Within DFT-PBEsol, V2CGe (P63/mmc) (+2.25% shear strain between [1-100] and [11-20]) is found to have an electron-phonon coupling constant λ of 0.433 and an electrons' mean free path at 300 K of 4.979 nm.